crystal, symmetry, theory, remark, ΔE_mix vs. R3̄m Sr₂SbBr and R3̄m Sr₂AsBr [meV/atom]
Sr6Sb2AsBr3, C2/m, LDA, doubtful: it includes the strain energy of another functional's geometry, 3.798